DFT results

methylated amorphous SiO2 (a model of SiOCH), with 2.8 Si-CH3 and 1.4 OH per nm², reaction [CHO2]* + Ru(EtCp)2 → EtCp* + [CHO2]Ru(EtCp) (Ru(EtCp)2 = bis(ethylcyclopentadienyl)ruthenium) at a full inhibitor layer of HCOOH (bound by HCOOH + OH* → CHO2* + H2O; 1.4 per nm²), less one molecule per cell,, 1.45 nm² cell, gas at 10 Pa; transition-state theory on ωB97M-V//r²SCAN+rVV10 (remark: not checked against measurements; from a constrained structure, not a true saddle; one patch of a glass that a learned potential made; the slab may have a lower form; with estimated vibrations); log10 of the net rate per site in s⁻¹, ignoring competing reactions (150 °C) -37.3; log10 of the net rate per site in s⁻¹, ignoring competing reactions (250 °C) -30.4; log10 of the net rate per site in s⁻¹, ignoring competing reactions (350 °C) -25.7
Ir on Ru's site in amorphous Ru50Ti50, mean over sites; PBEsol on r²SCAN geometries (remark: the same calculation in r2SCAN missed its lab check; a learned potential made the glass; sites were chosen for an easy hop of the host's atom); activation energy of the vacancy hop relative to Ru's own (barrier difference less binding) -0.16 eV